DFT results

With DFT-r2SCAN, we obtain for AgCuIn intermetallic (space group I4mm, tetragonal) ([001] axis strained by +1%, remaining dimensions unchanged) a mean distance to the nearest neighbour of 2.737 Å, a shortest distance from In to its first shell of neighbours of 2.780 Å and a longest distance from In to its first shell of neighbours of 3.279 Å.
Calculations on TaMoSe4 (tantalum molybdenum selenide) (space group P-6m2, hexagonal) (+2.4% equibiaxial strain in (0001), other strain components zero) with rev-vdW-DF2 yield a mean distance to the nearest neighbour of 2.592 Å, a shortest distance from Se to its first shell of neighbours of 2.575 Å and a longest distance from Se to its first shell of neighbours of 2.610 Å.
Calculations on ordered W0.25Mo0.75N (space group C2/m, monoclinic) (+1.5% equibiaxial strain in (001), other strain components zero) with DFT-PBE yield a mean distance to the nearest neighbour of 2.191 Å, a shortest distance from Mo to its first shell of neighbours of 2.192 Å and a longest distance from Mo to its first shell of neighbours of 2.219 Å.
With DFT-PBE, we obtain for a sheet of WS2 (+4.5% uniaxial strain along a shortest lattice vector, other dimensions held) a mean distance to the nearest neighbour of 2.414 Å, a height between the outermost atoms of 3.094 Å, a shortest distance from S to its first shell of neighbours of 2.414 Å and a longest distance from S to its first shell of neighbours of 2.446 Å.
With DFT-PBEsol, we obtain for a sheet of carbon (+0.8% in-plane biaxial strain) a mean distance to the nearest neighbour of 1.433 Å, a height between the outermost atoms of 0.000 Å, a shortest distance from C to its first shell of neighbours of 1.433 Å and a longest distance from C to its first shell of neighbours of 1.433 Å.
Calculations on Lu3La3Ga2O10 (space group Fmm2) (on the lattice of Eu3La3Ga2O10) with DFT-PBEsol yield a mean distance to the nearest neighbour of 2.131 Å and a mean distance from the Lu site to its 8 nearest neighbours of 2.404 Å.
Calculations on CrMoN2 (chromium molybdenum nitride) (space group P3m1, trigonal) ([11-20], [0001] shear strain component = +2.25%) with DFT-PBE (remark: doubtful) yield a mean distance to the nearest neighbour of 2.066 Å, a shortest distance from N to its first shell of neighbours of 2.021 Å and a longest distance from N to its first shell of neighbours of 2.233 Å.
Calculations on VMnNi6 intermetallic (space group Pmm2, orthorhombic) ([010], [100] shear strain component = +4.5%) with DFT-PBEsol yield a mean distance to the nearest neighbour of 2.422 Å, a shortest distance from Ni to its first shell of neighbours of 2.415 Å and a longest distance from Ni to its first shell of neighbours of 2.531 Å.